First-principles data

Crystal  Method  Remark  Base-10 logarithm of the desorption rate constant in s⁻¹ at 200 °C  Base-10 logarithm of the desorption rate constant in s⁻¹ at 300 °C  Base-10 logarithm of the desorption rate constant in s⁻¹ at 400 °C
HN(CH₃)₂ adsorbate on a Mo/Si-terminated (110) slab of tetragonal MoSi₂  detailed balance with unit sticking on RPBE//rev-vdW-DF2  the same calculation in rev-vdW-DF2 missed its lab check on binding energies  12.8  13.5  13.9
HN(CH₃)₂ adsorbed on the Si/Ti-terminated Ti₅Si₃(0001) surface  detailed balance with unit sticking on r2SCAN+rVV10//rev-vdW-DF2  the same calculation in rev-vdW-DF2 missed its lab check on binding energies; run without spin, with rev-vdW-DF2's change with spin added; the program warned about an electronic state  1.7  4.3  6.1
CH₃OH* on Si-terminated CoSi₂(111)  detailed balance with unit sticking on r2SCAN+rVV10//rev-vdW-DF2  the same calculation in rev-vdW-DF2 missed its lab check on binding energies  9.3  10.4  11.1
SiF₃I(ads) on the mixed Si–Ti termination of C54-TiSi₂(131) (unit cell edges a < b < c)  detailed balance with unit sticking on rev-vdW-DF2  this method missed its lab check on binding energies  7.6  9.0  10.0
AlF₂I* on Al-terminated Al₃Ti(110)  detailed balance with unit sticking on r2SCAN+rVV10//rev-vdW-DF2  the same calculation in rev-vdW-DF2 missed its lab check on binding energies  -8.4  -3.9  -0.8
HN(CH₃)₂ on the (321) surface of molybdenum  detailed balance with unit sticking on RPBE//rev-vdW-DF2  the same calculation in rev-vdW-DF2 missed its lab check on binding energies  9.9  11.0  11.7
NO adsorbed on Rh(111)  detailed balance with unit sticking on r2SCAN+rVV10//rev-vdW-DF2  the same calculation in rev-vdW-DF2 missed its lab check on binding energies; the slab's lower magnetic state isn't used  -12.0  -7.0  -3.5
SiCl(CH₃)₃ on the (111) surface of copper  detailed balance with unit sticking on rev-vdW-DF2  this method missed its lab check on binding energies  11.5  12.1  12.5
SiO on the (111) surface of iridium  detailed balance with unit sticking on optB88-vdW//rev-vdW-DF2  the same calculation in rev-vdW-DF2 missed its lab check on binding energies  -13.7  -8.5  -4.9
Al(N(CH₃)₂)2F on Al/Ir-terminated IrAl(110)  detailed balance with unit sticking on r2SCAN+rVV10//rev-vdW-DF2  the same calculation in rev-vdW-DF2 missed its lab check on binding energies  -13.5  -7.7  -3.7
SiFI₃ adsorbed on the Co/Si-terminated CoSi(100) surface  detailed balance with unit sticking on rev-vdW-DF2  this method missed its lab check on binding energies  -12.3  -7.2  -3.7
IrF3 adsorbed on Si-terminated IrSi(011) (axes b < a < c)  detailed balance with unit sticking on rev-vdW-DF2  this method missed its lab check on binding energies; some starts fell apart, so it may be short-lived  -35.3  -26.0  -19.4